DFT results

With RPBE//r2SCAN+rVV10, we obtain for the reaction Ta(NMe2)5 → Ta(NMe2)4* + NMe2* (dissociative adsorption) on adsorbate-free Pt(111) (1.07 nm² surface cell) (remark: not checked against measurements; its electronic state is in doubt) a product energy referenced to the separated reactants of 1.91 eV.
With r2SCAN ΔSCF on r2SCAN+rVV10 geometries, we obtain for an N atom (in CH3N; bonded to C, and to 3 W of the surface) of the adsorbed product of the step NMe2* → NMe* + CH3* (earlier: NMe2 is adsorbed alone) on bare W(110) (coverage 0.88 per nm²) (remark: not checked against measurements; the product may have lower forms) a core-level N 1s binding-energy shift (relative to N bonded to H and 2 C in gaseous HNMe2, after adding the adsorbate-free surface's work function) of -2.47 eV, an initial-state part of the N 1s shift (relative to N bonded to H and 2 C in gaseous HNMe2, after adding the adsorbate-free surface's work function) of 1.89 eV and a final-state (screening) part of the N 1s shift (relative to N bonded to H and 2 C in gaseous HNMe2, after adding the adsorbate-free surface's work function) of -4.36 eV.